Calculated properties

monoclinic TiO by RPBE -> density of states within about 0.2 eV of the Fermi level 0.394 states/eV per atom
InGaAsSb in P3m1, -1.2% biaxial strain in the (0001) plane by DFT (PBE) -> density of states within about 0.2 eV of the Fermi level 0.125 states/eV per atom, energy relative to the unstrained cell 2.655 meV/atom, mean in-plane stress, positive in tension -1.148 GPa
MnCoPtNi in Pmmm, -1.5% biaxial strain in the (001) plane by DFT (PBEsol) -> density of states within about 0.2 eV of the Fermi level 1.162 states/eV per atom, mean Fermi velocity 2.671 10⁵ m/s, spin polarisation near the Fermi level 29.75 %, largest spin moment on one atom 2.762 μB, energy relative to the unstrained cell 5.826 meV/atom, mean in-plane stress, positive in tension -5.290 GPa
ordered MnTe$_{0.5}$Se$_{0.5}$ in No. 156 by DFT (PBE) (remark: doubtful) -> density of states within about 0.2 eV of the Fermi level 0.415 states/eV per atom, spin polarisation near the Fermi level -49.70 %
hexagonal Pt$_{2}$Si, uniaxial strain ε = +2.4% along [0001] by r²SCAN+rVV10 -> density of states within about 0.2 eV of the Fermi level 0.201 states/eV per atom, energy relative to the unstrained cell 3.122 meV/atom, uniaxial stress, positive in tension 2.983 GPa
SnV$_{2}$PbO$_{6}$ in No. 225 by DFT (PBEsol) -> density of states within about 0.2 eV of the Fermi level 0.348 states/eV per atom, spin polarisation near the Fermi level 10.80 %, largest spin moment on one atom 0.297 μB
Ga4N3As in Pmm2 by revTPSS -> density of states within about 0.2 eV of the Fermi level 0.093 states/eV per atom
MoWGe$_{2}$Si$_{2}$ in No. 8, (010)-plane biaxial strain: +2.4%, cell clamped out of plane by optB88-vdW -> density of states within about 0.2 eV of the Fermi level 0.198 states/eV per atom
W$_{3}$Ta$_{5}$ in No. 229 by AM05 -> density of states within about 0.2 eV of the Fermi level 0.935 states/eV per atom
WTaC in No. 156, at the lattice parameters of TaNbC by DFT (LDA) -> density of states within about 0.2 eV of the Fermi level 0.360 states/eV per atom, mean Fermi velocity 6.450 10⁵ m/s
ordered Ta$_{0.5}$Nb$_{0.5}$Co$_{3}$ in No. 123 by DFT (LDA) -> density of states within about 0.2 eV of the Fermi level 1.044 states/eV per atom
FeCoAgPb in F-43m, at 12 GPa by DFT (PBEsol) (remark: doubtful) -> density of states within about 0.2 eV of the Fermi level 0.479 states/eV per atom, spin polarisation near the Fermi level -16.73 %
BiGaInI in No. 186 by AM05 (remark: doubtful) -> density of states within about 0.2 eV of the Fermi level 0.086 states/eV per atom
LiAs in No. 123 by DFT (PBEsol) -> density of states within about 0.2 eV of the Fermi level 0.248 states/eV per atom, mean Fermi velocity 13.52 10⁵ m/s
alpha-Ga, (001)-plane biaxial strain: -3.6%, cell clamped out of plane by RPBE+D3 -> density of states within about 0.2 eV of the Fermi level 0.198 states/eV per atom, energy relative to the unstrained cell 25.42 meV/atom, mean in-plane stress, positive in tension -5.717 GPa
NiRu$_{2}$ in No. 129 by DFT (r2SCAN) -> density of states within about 0.2 eV of the Fermi level 1.237 states/eV per atom
NiPdAu$_{2}$Si$_{4}$ in No. 6 by DFT (PBEsol) -> density of states within about 0.2 eV of the Fermi level 0.373 states/eV per atom
AlMoTi in No. 156, at the lattice parameters of TiCoAl by revTPSS -> density of states within about 0.2 eV of the Fermi level 1.102 states/eV per atom, mean Fermi velocity 2.347 10⁵ m/s
hcp Sn in No. 194, at 4.5 GPa by BLYP -> density of states within about 0.2 eV of the Fermi level 0.537 states/eV per atom
ordered W$_{0.5}$Mo$_{0.5}$C in No. 194, +1.5% equibiaxial strain in (0001) by DFT (r2SCAN) -> density of states within about 0.2 eV of the Fermi level 0.297 states/eV per atom
Nb$_{3}$C$_{2}$ in No. 194 by SCAN -> density of states within about 0.2 eV of the Fermi level 0.599 states/eV per atom
WTaS$_{4}$, sheet by DFT (LDA) -> density of states within about 0.2 eV of the Fermi level 0.415 states/eV per atom
Au$_{4}$C$_{3}$ in No. 166, at 7.5 GPa by DFT (PBE) -> density of states within about 0.2 eV of the Fermi level 0.422 states/eV per atom
VInAg$_{2}$O$_{5}$ in No. 99 by DFT (r2SCAN) (remark: doubtful) -> density of states within about 0.2 eV of the Fermi level 0.207 states/eV per atom